When Si: silicon with 1 B added and 2 Si removed, structure 189a96 is calculated with PBEsol, the total energy change from the initial state is -2.93 eV.